First-principles data

HSE06 gives Mg4Ag5Bi in P4/mmm a calculated energy gap of 0.00 eV.
HSE06 gives the AuInTe2(100) surface in P2_1 (6.8 Å thin film) a calculated energy gap of 1.57 eV.
HISS predicts that the Hg2SnSiAs4(100) surface in I-4 (12.0 Å thin film) has a calculated energy gap of 1.33 eV.
SG4 predicts that the ThAsS(101) surface in P4/nmm (10.7 Å thin film) has a calculated energy gap of 0.00 eV.
r²SCAN predicts that a (001) slab of Ba2GeO4 (barium orthogermanate) in I4/mmm (19.4 Å thin film) has a calculated energy gap of 2.56 eV.
HSE06 gives the Cs4TeHI(100) surface in I4mm (11.3 Å thin film) a calculated energy gap of 2.03 eV.
HSE06 predicts that ScRh2Pt2In3 in Cm has a calculated energy gap of 0.00 eV.
r²SCAN predicts that the (100) surface of Na5InS4 in P21/m (13.4 Å film) has a calculated energy gap of 2.29 eV.
rev-vdW-DF2 gives a two-dimensional (2D) nanosheet of Mo5S7SeTe2 in Cm (2 monolayers) a calculated energy gap of 1.01 eV.
r²SCAN predicts that the Sr2NbO4(100) surface in I4/mmm (4.0 Å thin film) has a calculated energy gap of 0.00 eV.
HSE12 gives the GaBiO4(100) surface in Cmmm (9.9 Å thin film) a calculated energy gap of 0.30 eV.
PBEsol gives CdS in Cmc21 a calculated energy gap of 1.04 eV. In experiments on CdS (wurtzite, zincblende), the band gap is 2.42 eV (300 K, direct).
optPBE-vdW predicts that Zr6CuAs2 in P-62m has a calculated energy gap of 0.00 eV.
HSE06 predicts that MgZn2Cd2HgTe6 in Cm has a calculated energy gap of 1.56 eV.
HISS+SOC gives Ga2AsSb in P2_1 a calculated energy gap of 0.00 eV. As measured, GaAs0.5Sb0.5 (alloy, F-43m) has a band gap of 0.81 eV.
HSE06 gives the MoSi2-type Au2Al(100) surface in I4/mmm (11.7 Å thin film) a calculated energy gap of 0.00 eV. In experiments on bulk Au2Al (phase not stated), the band gap is 0 eV (metallic, no gap).
PBEsol predicts that the (11-20) surface of MgCdZn3Te5 in R3m (4.4 Å film) has a calculated energy gap of 2.36 eV.
HSE06 gives the CoPd2(100) surface in C2/m (4.8 Å thin film) a calculated energy gap of 0.00 eV.
r²SCAN gives a (100)-oriented film of CaInN (thickness ≈ 11 Å, indices referred to the ordered cell, Ag substituted for the outermost In) a calculated energy gap of 0.00 eV.
HSE12 gives SrSeO3 (strontium selenite) in P2_1/m a calculated energy gap of 5.52 eV.
PBEsol gives the Hf2VZn(110) surface in P4/mmm (16.2 Å thin film) (remark: doubtful) a calculated energy gap of 0.00 eV.
HSE06 gives the NiAu2In(100) surface in I4/mmm (6.1 Å thin film) a calculated energy gap of 0.00 eV.
HSE06 predicts that Ti5Pd3 in P4/mmm has a calculated energy gap of 0.00 eV.
HSEsol gives the ZrNbSb(100) surface in Pnma (7.3 Å thin film) a calculated energy gap of 0.00 eV.